Simulation summary

## ordered Ba1.5Sr0.5SnS4 (#5)
DFT-r2SCAN results
volume per atom: 29.8 Å³/atom

## NiSiO3 (R-3)
MACE-MPA-0 (machine-learned potential) results
volume per atom: 9.1 Å³/atom

## Zr2InZn6 (#191)
PET-OMAD-S (machine-learned potential) results
volume per atom: 16.8 Å³/atom

## LiAgRuH6 (#187)
DFT-PBEsol results
volume per atom: 10.0 Å³/atom